Calculated properties

Formula  System  Method  Remark  Gallium 2p core-level binding energy minus its mean value in the film without defects [eV]
amorphous In-Ga-Zn oxide (In:Ga:Zn = 1:3:6)  Ga atom (neighbours O at 1.79, 1.83, 1.84 and 1.91 Å; nearest metal Ga at 3.03 Å), defect-free, quenched sample 3  HSE06 ΔSCF on r2SCAN geometries  not checked against measurements; a learned potential made the glass  -0.12
amorphous In-Ga-Zn oxide (In:Ga:Zn = 2:3:1)  Ga atom (neighbours O at 1.81 and 1.89 Å; H at 1.58 and 1.62 Å; nearest metal Ga at 3.03 Å; 1.58 Å from the defect) at an O vacancy holding two H (charge 0; as two H on metals; the missing O was bonded to 2 In, 1 Ga and 1 Zn; nearest metals In at 1.8 Å, Ga at 2.1 Å, Zn at 2.4 Å, In at 2.4 Å and In at 3.4 Å)  LAK ΔSCF on r2SCAN geometries  not checked against measurements; a learned potential made the glass  -0.11
a-InGaZnO4 (cooling rate 3 K/ps)  Ga atom (neighbours O at 1.81, 1.83 and 1.92 Å; H at 1.65 Å; nearest metal Zn at 3.06 Å; 1.65 Å from the defect) at an O vacancy holding two H (charge +2; as one H on metal and a hydroxyl; the missing O was bonded to 1 In, 1 Ga and 2 Zn; nearest metals Ga at 1.9 Å, Zn at 2.1 Å, Zn at 2.5 Å, In at 2.6 Å and Ga at 3.5 Å)  r2SCAN ΔSCF  not checked against measurements; a learned potential made the glass; includes a lasting rearrangement of the glass; without the cell's charged background, about 0.2 eV higher per unit of positive charge  -0.05
amorphous Ga2O3  Ga atom (with a share of the trapped electrons; neighbours O at 1.85, 1.92 and 1.97 Å; nearest metal Ga at 2.41 Å; 2.47 Å from the defect) at interstitial H (charge -1; as a hydroxyl; nearest metals Ga at 2.4 Å, Ga at 2.5 Å, Ga at 2.5 Å, Ga at 2.6 Å and Ga at 2.9 Å)  LAK ΔSCF on r2SCAN geometries  not checked against measurements; a learned potential made the glass; metals trap two of the electrons, and in HSE06 such forms are almost never as stable as charge +1; without the cell's charged background, about 0.2 eV higher per unit of positive charge  -0.28